Simulation summary

- Li6Cl5Br (space group P2/m), neutral Cl vacancy (site 2 of 3), 24-atom cell, from the pure elements: DFT-PBEsol defect formation energy 4.6 eV
- Pt<sub>3</sub>Pd<sub>2</sub>Ni<sub>3</sub>Si<sub>4</sub> (space group Pm), neutral missing Pd atom (V<sub>Pd</sub>) (12-fold site), 24-atom cell, from the pure elements: MACE-MPA-0 (machine-learned potential) defect formation energy 1.3 eV
- Hf2Si2PI (space group P4mm), neutral Si-on-P antisite, 24-atom cell, from the pure elements: DFT-PBE (remark: doubtful: it includes the strain energy of another functional's geometry) defect formation energy 1.6 eV
- NbMo<sub>3</sub>S<sub>4</sub>Se<sub>4</sub> (space group Pm), neutral missing S atom (V<sub>S</sub>) (site 1 of 4), 24-atom cell, from the pure elements: PET-MAD-S 1.6 (machine-learned potential) (remark: doubtful: it includes the strain energy of another functional's geometry) defect formation energy 3.1 eV